compound, space group, case, functional, remark, "electron-wind parameter K = ρZ_wind for I ∥ jump vector, counted negative when the wind drives the atom along the electron flow [uOhm cm]"
Cu, #225, "hop of a single Ga impurity into an adjacent Cu vacancy, 2.53 Å jump with fractional vector 0, 0.5, 0.5", PBEsol + a wind-force scattering model, the same calculation in r2SCAN missed its lab check, -151
CoSi, #198, "hop of a host Si atom into an adjacent Si vacancy, 2.71 Å jump with fractional vector -0.19, 0.31, 0.5", r2SCAN + a wind-force scattering model, "this method missed its lab check; the scattering model may not suit this case; may be far off, as the crystal has few carriers; rough, as its electronic state may switch along the path; not relaxed in its magnetic state; its sign is often wrong in transition metals", 183
Ta, #229, "hop of a single Ni impurity into an adjacent Ta vacancy, 2.86 Å jump with fractional vector 0.5, 0.5, 0.5", PBEsol + a wind-force scattering model, the same calculation in r2SCAN missed its lab check; its sign is often wrong in transition metals, 67
Al6Re, Cmcm, "jump of one host Al atom into a neighboring Al vacancy, 2.66 Å jump with fractional vector 0.35, 0, 0, from the 8e Al site to an equivalent one", RPBE + a wind-force scattering model, the same calculation in r2SCAN missed its lab check; its sign is often wrong in transition metals, 57